Si₂PF₁₁ in #8 by r2SCAN+rVV10 → calculated lowest direct bandgap 6.45 eV
CaAl2Se4 in Cccm by DFT-HSE06 → calculated lowest direct bandgap 3.99 eV
Ca(SCN)2 in P21/c by DFT-HSE06 → calculated lowest direct bandgap 4.75 eV
CsK₂BiF₆ in #47 by DFT-HSE06 → calculated lowest direct bandgap 6.35 eV, ρ_calc 4.49 g/cm3, energy relative to competing phases 76 meV/atom
Lu2InGa3O9 in P63cm by DFT-r2SCAN → calculated lowest direct bandgap 2.94 eV
Cs₂HfO₃ in #63 by DFT-HSE06 → calculated lowest direct bandgap 5.54 eV
NaIrSeS in P3m1 by DFT-HSE06 → calculated lowest direct bandgap 2.15 eV
Na₃PO₄ in #161 by DFT-r2SCAN → calculated lowest direct bandgap 4.81 eV